Compound & Space group & Theory & Average net Bader charge per Cu atom [e] & Average net Bader charge per Au atom [e] \\
\hline
Cu$_{5}$Au intermetallic & Amm2 & r2SCAN & 0.09 & -0.46 \\